DFT results

When free carriers (electrons) in Sr₄SnTe₅ in No. 139 is calculated with r²SCAN + SOC (remark: The undoped crystal's own electrons and holes change the coefficient by 10 μV/K or more up to 10¹⁸ per cm³ at 900 K, and the second set's often at heavier doping and lower temperature too. Those values hang on the gap, and on giving electrons and holes the same relaxation time. r2SCAN usually makes a gap too narrow. HSE06 gives these bands a gap of 1.08 eV), the Seebeck coefficient α for a doping density of 1e+18/cm³ at 600 K is -493 μV/K, the Seebeck coefficient α for a doping density of 1e+19/cm³ at 600 K is -299 μV/K, the Seebeck coefficient α for a doping density of 1e+20/cm³ at 600 K is -146 μV/K and the Seebeck coefficient α for a doping density of 1e+21/cm³ at 600 K is -58 μV/K.